| formula | system | functional | strain energy Es [meV atom⁻¹] | mean biaxial stress (tension positive) [GPa] |
|---|---|---|---|---|
| gamma-SeO2 | -2% (001) biaxial strain | PET-OMat-S+D3(BJ) (machine-learned potential) | 2.845 | -1.637 |